DFT results

Formula	Symmetry	Functional	Formation energy [eV per atom]
YRhZnSi (yttrium rhodium zinc silicide)	No. 139	DFT-r2SCAN	-0.7
Ge2IrO6	Pmn21	DFT-r2SCAN	-1.5
TiRu2O7 (titanium ruthenium oxide)	No. 62	r2SCAN+rVV10	-1.7
Ba2SrCaV2W2O12	No. 148	DFT-HSE06	-2.7
TaFeAl2	P-3m1	DFT-r2SCAN	-0.1
Ga7Ge2 (gallium germanide)	No. 10	DFT-r2SCAN	0.1
Fe2AsN	No. 123	DFT-r2SCAN	0.0
Y4GaN5 (yttrium gallium nitride)	No. 63	DFT-r2SCAN	-1.5